Computed values

amorphous Al2O3 surface bearing 7.2 OH groups per nm², MoO2Br2 adsorbed on a full inhibitor layer of acetic acid (bound by AcOH + OH* → C2H3O2* + H2O; 5.4 per nm²), 10 Pa gas pressure, 1.11 nm² cell by transition-state theory on rev-vdW-DF2//r2SCAN+rVV10 (remark: not checked against measurements; one patch of a glass that a learned potential made; the reference layer relaxed to a lower form; the slab has a lower form; with estimated vibrations) → base-10 logarithm of the equilibrium fractional coverage of the intact adsorbate at 400 °C, without reactions -8.2
C2H5* → C2H4* + H* on Pt(111) by optB88-vdW//rev-vdW-DF2 (remark: not checked against measurements) → Δ_rE for separately adsorbed species -0.17 eV
GeH(GeH3)2–SiH3 + H2O (aqueous Ge–Si cleavage, SiGe cluster model), neat H₂O, direct path not via an adduct, 3 added explicit H₂O by LC-ωPBE-D3(BJ)/SMD//B3LYP-D4 (remark: this method missed its lab check; in ωB97M-V/SMD it lies below a neighboring minimum, so is no barrier from that side) → G_rel of the 2nd TS (2 H transfers, T = 25 °C, zero at isolated reactants) 190.5 kJ mol⁻¹
α-quartz SiO2(0001) with 9.7 F per nm², recoil ejection of F from the surface, PKA: outermost F with 1 F–Si bond to the surface, direction: outward normal, cell: 1.44 nm², temperature: 0 K by HSE06 on r2SCAN geometries (remark: not checked against measurements) → energy to remove a neutral F atom to infinity without relaxation 6.87 eV
gas-phase dissociative ionization e⁻ + B(iPr)Cl2 → BCl2 + iPr⁺ + 2 e⁻ by CCSD(T)//ωB97X-D3(BJ) (remark: not checked against measurements) → minimum energy thermochemically required for the reaction at 0 K 11.66 eV
interface model 2 of SiO2 on Si(111), Si dangling bond (backed by three Si, a centre of the Pb family) near the interface, distance from interface 2 into the Si: 1.1 Å by TASK (remark: one site in one model; the same calculation in HSE06 failed its lab check) → effective U for charge state 0 0.92 eV
Al(NMe2)3 adsorbed on bare Si(100), with buckled dimers (p(2×2)), non-dissociative adsorption, θ = 0.85 nm⁻² by r2SCAN+rVV10 → surface deformation energy 0.88 eV, adsorbate preparation energy 3.11 eV, interaction energy between the deformed adsorbate and the deformed surface -7.91 eV, nonlocal correlation contribution to the adsorption energy (dispersion) -0.64 eV
zinc blende GaN with Y on 41.7% of the cation sites, stress-free, one quasi-random Ga28Y20N48 cell by r2SCAN+rVV10 → cell volume per cation 27.62 Å3
HF2⁻-induced Si-Si cleavage of Si(OSiH3)2(SiH3)-SiH3 in water (a cluster model of the Si side of the Si/native oxide interface), 3 extra explicit H2O, [etchant] = 1 M, associative pathway by LC-ωPBE-D3(BJ)/SMD//B3LYP-D4 (remark: this method missed its lab check; the change with temperature is unreliable; B3LYP-D4 and ωB97M-V disagree, so the saddle may be misplaced) → log10 of the Eyring rate constant per bond (s⁻¹) at 80 °C and 1 M etchant -0.5
bare W(110), tetrakis(dimethylamido)hafnium adsorbed, 1.13 nm² cell, gas at 10 Pa by transition-state theory on optB88-vdW//r2SCAN+rVV10 (remark: not checked against measurements) → base-10 logarithm of the equilibrium fractional coverage of the intact adsorbate at 250 °C, without reactions 0.0
gaseous RuF2(OH)⁺, triplet, cation of: difluoro(hydroxo)ruthenium by PBE0-D3(BJ)//ωB97X-D3(BJ) → E_el(quintet) − E_el(triplet) 0.09 eV
amorphous oxide with a metal composition of In:Ga:Zn = 3:1:2, O atom (bonded to 2 In and 2 Zn at 1.86 to 2.35 Å), defect-free quenched configuration #3 by LAK on r2SCAN geometries (remark: such values missed their lab check; a learned potential made the glass) → ¹⁷O quadrupolar coupling constant C_Q -3.03 MHz
Mo(110) surface reaction step Al(CH3)3(s) + MoF6(s) → Al(CH3)3F(s) + MoF5(s), with (s) denoting an adsorbed surface species by harmonic transition-state theory on rev-vdW-DF2 (remark: this method missed its lab check on barriers; an adsorbed state has a lower form, perhaps behind a barrier; only an estimate, as no saddle converged) → lg(k_f/s⁻¹) at 200 °C, site-normalised, unit coverages 13.0, lg(k_f/s⁻¹) at 300 °C, site-normalised, unit coverages 13.1, lg(k_f/s⁻¹) at 400 °C, site-normalised, unit coverages 13.1
Cu, rhodium on a lattice site (RhCu) by DFT-PBEsol (remark: this method missed its lab check) → diagonal component of the isotropic elastic dipole tensor, P_11 = P_22 = P_33 (positive for lattice expansion) 3.0 eV
(10-10) face of GaN with no preadsorbed species, etch step (*N)2(*NCl)GaCl → the surface without it + GaCl(g) (GaCl leaving; once the site has reacted with 1 Cl2), simulation box with 0.99 nm² in-plane area by r2SCAN+rVV10 (remark: it's only for a move to another site; the saddle may be that of another motion) → zero-point correction to the activation barrier -0.05 eV
amorphous Ta2O5 surface bearing 4.7 OH groups per nm², reaction O-[C3H9Si]* + MoCl5 → O-MoCl4* + [C3H9Si]Cl at a full inhibitor layer of (dimethylamino)trimethylsilane (bound by SiMe3(NMe2) + H* → SiC3H9* + C2H7N; 3.9 per nm²), 1.27 nm² of surface per supercell by optB88-vdW//r2SCAN+rVV10 (remark: not checked against measurements; a higher saddle may lie on the way; an unconfirmed saddle; one patch of a glass that a learned potential made; other bonds change too; the slab has a lower form) → TS energy relative to separated reactants 2.21 eV, reaction barrier from the adsorbed state 2.92 eV
single gas-phase pair of neutral Na and K atoms, for the lowest-energy unrestricted determinant found by scalar-relativistic ωB97M-V (remark: unlike r2SCAN's) → number of spin-up minus spin-down electrons with the atoms 0.7 Å apart 0.00
0.25 ML O(fcc)/Ir(111)-(2×2), F atom (in C2F3O2; bonded to C; one of 3 alike) of reacted CF3COOH (split into C2F3O2 (on Ir) and H (on O)), adsorbed at a surface density of 0.98 × 10¹⁴ per cm² by r2SCAN+rVV10 (remark: other products may be lower) → F-C bond distance 1.34 Å, Δz above the uppermost heavy atom of the adsorbate-free surface 3.3 Å
Si0.5Ge0.5(100), with OH on each dimer's Si and H on its Ge, on alternate sides of the row, reaction OH* + BuSH → SBu* + H2O (BuSH = butanethiol), 10 Pa gas pressure, 1.22 nm² cell by transition-state theory on ωB97M-V//r2SCAN+rVV10 (remark: not checked against measurements; one random arrangement of the alloy; with estimated vibrations) → activation energy from the local Arrhenius slope for gaseous product desorption at 250 °C 0.45 eV, lg(k_des/s⁻¹) for gaseous product desorption, T = 250 °C 12.2
AlN(10-10), with one OH on each top Al and one H on each top N, after replacing 1.1 OH per nm² by Cl, reaction OH(surface) + 1/2 Cl2(g) → Cl(surface) + 1/2 O2(g) + 1/2 H2(g), periodic surface cell, 0.93 nm² in area by rev-vdW-DF2//r2SCAN+rVV10 (remark: not checked against measurements; the starting surface has a lower form) → mean energy of reaction for building up this coverage from zero 1.40 eV
RhAl in Pm-3m, 0.2 at.% Rh-rich by r2SCAN + transition-state theory with r2SCAN vibrations (remark: this method missed its lab check on diffusion in compounds; a lower path may exist) → local Arrhenius slope at 300 °C, as an activation energy, of the net-transport (not tracer) diffusivity of Rh 3.13 eV, base-10 logarithm of the net-transport diffusion coefficient of rhodium, as distinct from its tracer value, in cm²/s at 100 °C -45.1, base-10 logarithm of the net-transport diffusion coefficient of rhodium, as distinct from its tracer value, in cm²/s at 300 °C -30.3, base-10 logarithm of the net-transport diffusion coefficient of rhodium, as distinct from its tracer value, in cm²/s at 400 °C -26.2, frequency factor D_0 for net Rh transport (not the tracer value) 0.002 cm²/s, activation volume ΔV* of the net-transport diffusion coefficient of Rh (not the tracer coefficient) -0.36 atomic volumes
MoSi2 in I4/mmm, suspended 1.06 nm diameter [100]-oriented nanowire, 21 atoms per unit cell, composition Mo7Si14, T = 300 K, transport along the wire axis by PBEsol + non-self-consistent spin-orbit coupling on rescaled r2SCAN geometries (remark: not checked against measurements; functionals differ widely on its moments; its moments gain little, and may vanish with more k-points) → Sharvin conductance at a Fermi-level offset of -0.2 eV 7.41 G₀, Sharvin conductance at a Fermi-level offset of -0.1 eV 7.39 G₀, Sharvin conductance at a Fermi-level offset of +0.1 eV 5.41 G₀, Sharvin conductance at a Fermi-level offset of +0.2 eV 5.66 G₀
surface dissociation step SiClI2* + * → SiI2* + Cl* on Co/Si-terminated CoSi2(110) by optB88-vdW//rev-vdW-DF2 (remark: not checked against measurements; an adsorbate has partly split) → Δ_rE for separately adsorbed species 0.08 eV
clean TiN (100) facet, tetrakis(dimethylamido)hafnium adsorbed on a full inhibitor layer of trimethoxy(propyl)silane (bound by Si(nPr)(OMe)3 → SiC5H13O2* + CH3O*; 1.7 per nm²), 1.78 nm² of surface per supercell by r2SCAN+rVV10 (remark: not checked against measurements; its electronic state is in doubt) → non-dissociative adsorption energy (negative if bound) -0.71 eV
transition state of the gas-phase reaction MoOF4 + HOSiH2OSiH2OH → Mo(OSiH2OSiH2OH)(OH)F4, singlet path; path: proton relay through the neighboring OH; second reactant: a molecular model of a pair of neighbouring silanols; surface modeled: silica by ωB97X-D3(BJ) → H-O distance (shorter forming bond) 1.00 Å, H-O Mayer bond order (shorter forming bond) 0.86, H-O distance (longer forming bond) 1.39 Å, H-O Mayer bond order (longer forming bond) 0.28
monoclinic (P21/c) HfO2 with Zn on 9.38% of the cation sites and compensating vacancies on 4.69% of the O sites, stress-free, one quasi-random Hf29Zn3O61 cell by r2SCAN+rVV10 → monoclinic angle 99.2 degrees, cell volume per cation 34.08 Å3
solid Hf(C7H7)(C5H4Me) (C7H7 has SMILES C1=CC=C[CH-]C=C1), hypothetical P21/c molecular crystal with 4 formula units in the primitive cell, packing taken from the Zr analog by rev-vdW-DF2 (remark: this method missed its lab check on differences between like compounds; this functional's sublimation energies depend on the pseudopotentials) → static energy of sublimation ΔE_sub, phonons and molecular vibrations excluded 108.5 kJ mol⁻¹, Δ_subH at 298 K (approximated by static Δ_subE − 2RT) 103.6 kJ mol⁻¹, energy cost of breaking up the lattice into free molecules without geometry relaxation 110.3 kJ mol⁻¹, energy of the gas-phase optimised molecule relative to the isolated molecule in its crystal conformation -1.7 kJ mol⁻¹
Ni-doped polar orthorhombic HfO2 (Pca2₁) with Ni on 6.25% of cation sites and charge-compensating vacancies on 3.12% of O sites, zero pressure, one Hf30Ni2O62 SQS by hybrid DFT (HSE06) (remark: not checked against measurements) → average high-frequency dielectric constant ε_∞ 4.36
(010)-oriented monoclinic HfO2 between (110)-oriented tungsten electrodes with an additional 5.6 oxygen atoms per square nanometre, W atom (bonded to 2 O at 2.11 to 2.18 Å and 7 W at 2.64 to 3.23 Å; in the electrode's outer plane) in a stack by DFT (r2SCAN) (remark: one small model of the interface) → net atomic charge of W from Bader analysis of the ground state 0.62 e
dissociative electron ionisation of isolated Fe(OH) (products: Fe, OH⁺, 2 e⁻) by B2GP-PLYP-D3(BJ)//ωB97X-D3(BJ) (remark: not checked against measurements; a ground state's spin is unsure) → minimum energy thermochemically required for the reaction at 0 K 16.26 eV
CHC on Hf/N-terminated HfN(100) by rev-vdW-DF2 (remark: the program warned about an electronic state) → net Bader charge of the adsorbate -1.06 e, adsorption-induced work function change at a coverage of one adsorbate per 1.03 nm² 0.43 eV, highest harmonic vibrational frequency of the adsorbate 3107 cm⁻¹
Ru adatom bearing a cyclic C(CHCH3)CHCHCHCHCH ligand on Ru(0001) by r2SCAN+rVV10//rev-vdW-DF2 (remark: the same calculation in rev-vdW-DF2 missed its lab check) → reaction energy of formation from solid ruthenium, gaseous CH4 and gaseous H2 7.37 eV